hcp Cu (space group P63/mmc), no spin by r²SCAN+rVV10 => formation enthalpy 0.01 eV per atom
BaCrO4 (space group Pnma) by PBEsol, harmonic => lowest zone-centre optic phonon wavenumber calculated with PBEsol (negative when imaginary) -50 cm⁻¹, highest Γ-point phonon frequency without LO-TO splitting (PBEsol) 990 cm⁻¹, lowest cell-doubling zone-boundary phonon frequency from PBEsol (imaginary frequencies given as negative) -40 cm⁻¹, most negative imaginary-mode wavenumber calculated with the PBEsol functional (0 if none) -50 cm⁻¹